Simulation summary

reaction MoO₂Br₂(g) + SiH₄(g) → MoO₂(SiH₃)Br(g) + HBr(g) | transition-state theory with Eckart tunneling on ωB97M-V//ωB97X-D3(BJ) (remark: not checked against measurements) | common logarithm of the high-pressure limiting rate coefficient in cm³ molecule⁻¹ s⁻¹ at 100 °C: -36.1 | common logarithm of the high-pressure limiting rate coefficient in cm³ molecule⁻¹ s⁻¹ at 200 °C: -31.1 | common logarithm of the high-pressure limiting rate coefficient in cm³ molecule⁻¹ s⁻¹ at 300 °C: -27.8 | common logarithm of the high-pressure limiting rate coefficient in cm³ molecule⁻¹ s⁻¹ at 400 °C: -25.4
W(110) with 0.9 F/nm² on the terrace, etch step *WOF3 + *F → WOF4(g) (the W is an adatom, and takes F from the terrace), in-plane supercell area: 1.13 nm2 | transition-state theory on rev-vdW-DF2//r2SCAN+rVV10 (remark: not checked against measurements; a higher saddle may lie on the way; the products lie above the transition state) | log10 of the rate constant of the barrier-crossing step at 25 °C, with k in s⁻¹: -1.6 | log10 of the rate constant of the barrier-crossing step at 250 °C, with k in s⁻¹: 4.4 | log10 of the rate constant of the barrier-crossing step at 600 °C, with k in s⁻¹: 7.6
β-Si₃N₄ (0001) slab with 6.0 surface NH₂ and 6.0 surface NH per square nanometer, etch step (*N)2(*NH)Si(NH2) + HF(g) + NH3(g) → (*N)2SiF(NH2)···*NH2 + NH3(g) (HF adding across the Si-N back bond (to *NH), with NH3 as the proton's relay), in-plane supercell area: 1.50 nm2 | rev-vdW-DF2//r2SCAN+rVV10 (remark: r2SCAN+rVV10 missed its lab check on barriers; a lower path may exist) | Ea from the adsorbed state: 1.46 eV | ETS − E_separated reactants: 0.30 eV | reverse barrier height referenced to an intermediate: 0.88 eV | max_(i<j) (Ej − Ei) along the reaction path, including desorption: 1.49 eV
Rh(110) with one Rh atom 5.2 Å below the surface replaced by F | rev-vdW-DF2 (remark: this method missed its lab check on pure metals) | F_Rh defect formation energy with chemical potentials fixed by gas-phase HF minus ½ H₂ for F and the elemental solid for Rh: 3.57 eV
O interstitial in amorphous In-Ga-Zn-O (In:Ga:Zn = 3:1:1), site where the 0 charge state forms a peroxide anion, one O coordinated to three In at 2.26, 2.29 and 2.31 Å, the other to two In at 2.27 and 2.28 Å | DD-PBE0 (remark: a learned potential made the glass; not checked against measurements, and a related check on crystals missed; one site in one model) | (0/-2) transition level below the conduction band: 0.51 eV | (0/-2) transition level above the valence band: 2.27 eV
B-doped wurtzite Al₀.₆₇Sc₀.₃₃N with B on 8.33% of cation sites, film orientation (0001), -2% biaxial strain, single quasi-random Al₂₈Sc₁₆B₄N₄₈ supercell, lowest unconstrained path located for switching 48 formula units | r2SCAN+rVV10 (remark: not checked against measurements) | energy barrier for polarization reversal: 49.9 meV per formula unit
gallium zinc oxide (amorphous, 1 Ga per 5 Zn), H atom (neighbours Zn at 1.62 Å (which has 3 O), Zn at 1.75 Å (3 O), Zn at 2.23 Å (4 O); nearest O at 2.64 and 2.73 Å) at interstitial H (charge -1; as H on metal; nearest metals Zn at 1.6 Å, Zn at 1.7 Å, Zn at 2.2 Å, Zn at 2.8 Å and Zn at 3.2 Å) | r2SCAN meta-GGA (remark: such values missed their lab check, which had only other elements; a learned potential made the glass; usually not the lowest form at this charge; includes a lasting rearrangement of the glass) | ²H quadrupole coupling C_Q (eQV_zz/h): 0.072 MHz | ηQ: 0.32
wurtzite AlN(0001) film sandwiched between O-terminated IrO₂(100) electrodes under short-circuit conditions, thickness: 8 cation planes, electrodes: IrO₂ (rutile) strained to the film, domain state: single | TASK on r2SCAN+rVV10 geometries (remark: the same calculation in HSE06 missed its lab check; an electrode reconstructed; an interface reacted) | φBn at the interface where P points from the electrode into the film: 4.50 eV | electron Schottky barrier height with polarization pointing toward the interface: 4.21 eV | p-type SBH (polarization away from the interface): 1.50 eV | hole injection barrier at the electrode to which the polarization points: 1.79 eV
bare Co(0001) surface, O atom (bonded to H and C, and to Co of the surface) of intact adsorbed MeOH, at a coverage of 1.19/nm² | RPBE ΔSCF on r2SCAN+rVV10 geometries (remark: not checked against measurements) | core-level O 1s binding-energy shift (relative to O bonded to H and C in gaseous MeOH, after adding the adsorbate-free surface's work function): -1.18 eV
bare TiN(100) slab, full inhibitor layer of aniline (bound by aniline → C6H6N* + ½ H2), lateral cell area 1.78 nm², 4.5 molecules per square nanometre | r2SCAN+rVV10 (remark: its electronic state is in doubt) | E_vac − EF: 3.67 eV
Mo (Im3̄m, no. 229), jump of one solute Mn atom into a neighboring Mo vacancy, migration path of 2.73 Å, initial-to-final site vector (0.5, 0.5, 0.5) in crystal coordinates | r2SCAN + a wind-force scattering model (remark: this method missed its lab check; the functionals differ widely; its sign is often wrong in transition metals) | wind effective charge–resistivity product K for current along the hop direction (negative if the atom is pushed with the electrons): -34 μΩ cm
InGaZnO4 (P2/m), interstitial O, with its cations ordered, net spin 1 μB at charge +1 and 0 μB at charge 0 | HSE06 hybrid DFT (remark: such energies were too low in their lab check) | vertical photoluminescence energy for electron capture at charge +1: 0.76 eV | vertical photoionization energy for hole emission from charge state +1: 2.26 eV
Al₃Sc, B step (close-packed, with a triangular microfacet) on the (111) surface, L12 structure, unreconstructed, one layer high, from the vicinal (221) surface with terraces 8.3 Å wide, lowest-energy edge termination in PBEsol at midway chemical potentials, whose least coordinated atom is Sc with 7 neighbours, with 0.33 more Sc atoms per period than the crystal and its terraces would have | DFT (PBEsol) (remark: such dipoles came out smaller than the few measured ones) | step-edge dipole p_step per unit cell along the step (positive if the work function drops): 0.530 D
CH₃C* dissociation into CH₃* and C* on the Al-terminated Al₃Ta(110) surface | optB88-vdW//rev-vdW-DF2 (remark: the same calculation in rev-vdW-DF2 missed its lab check) | activation energy (Ea) relative to the adsorbed reactant state: 1.97 eV
the reaction Si2H6* + I* → SiH3SiH2* + HI* on Cu(111) | r2SCAN+rVV10//rev-vdW-DF2 (remark: not checked against measurements; an adsorbate has partly split) | ΔE of reaction with adsorbates at infinite separation: 1.67 eV
zinc-blende BP (F-43m), Cr on B's site, charge +1, 2 unpaired electrons, no free-carrier scattering, 1e20 defects/cm³ | r2SCAN + T-matrix and Boltzmann transport (remark: this method missed its lab check on dopants that give free carriers; leaves out scattering by the defect's spin or reorientation) | lattice contribution to thermal conductivity at 300 K including boundary scattering with Lb = 20 nm: 25.4 W/m·K | lattice contribution to thermal conductivity at 300 K including boundary scattering with Lb = 100 nm: 52.7 W/m·K | lattice contribution to thermal conductivity at 300 K including boundary scattering with Lb = 1000 nm: 84.3 W/m·K